DFT results

At the r2SCAN meta-GGA level, AuNiCa$_2$ [Pmmn] shows a V/N of 23.5 A^3/atom.
At the r2SCAN meta-GGA level, Be$_3$Hf$_2$Na [R-3m] shows a V/N of 18.1 A^3/atom.